compound; symmetry; system; theory; remark; result
FeCoB; Fmmm, orthorhombic; (1 1 0) facet, 7.1 Å film; PBEsol; -; "mean distance to the nearest neighbour 2.030 Å; distance between the film's outermost nuclei 6.377 Å; shortest distance between two atoms 1.938 Å"
HfCl4 (hafnium tetrachloride); P-1, triclinic; neutral Cl vacancy (1-fold site), 30-atom cell; r2SCAN+rVV10; -; "net spin moment of the cell 1 μB; largest spin moment on one atom 0.387 μB"
PtMoSe3Te; P3m1, trigonal; neutral Mo vacancy, 24-atom cell, from the pure elements; LDA; doubtful: it includes the strain energy of another functional's geometry; defect formation energy 3.43 eV
Si3C; R3m, rhombohedral; (11-20) facet, 9.9 Å film; WC; -; density of states within about 0.2 eV of the Fermi level 0.294 states/eV per atom
NbWCr2N2; P4mm; (110) surface, 8.5 Å film; LDA; doubtful: it includes the strain energy of another functional's geometry; surface energy 2.39 J/m2
BiSb3Se6; -; neutral Bi-on-Sb antisite defect (site 1 of 3) in a sheet, 20-atom cell, from the pure elements; PBE; doubtful: it includes the strain energy of another functional's geometry; defect formation energy -0.29 eV
B12GeC2; Cm; Zn substituting for B (site 2 of 8), 1 in 24; rev-vdW-DF2; -; "calculated widest gap near the Fermi level 1.196 eV; calculated gap between filled and empty levels 0.000 eV"
Al2GeSiO7; Cm; (010) surface, 7.8 Å film; PBE0@PBE; -; calculated band gap 5.55 eV
W2Mo5; C2/m, monoclinic; (1 0 0) facet, 14.0 Å film; LDA; -; work function 3.99 eV
TaNbN2; P-6m2; (11-20) surface, 4.4 Å film; PBE; -; work function 4.09 eV
Fe3Co2; Fmmm, orthorhombic; -; EAM (force field); -; volume 11.4 Å³/atom
AuAsP2Se7; C2, monoclinic; -; PBE+D3(BJ); -; mean spacing of the layers 5.824 Å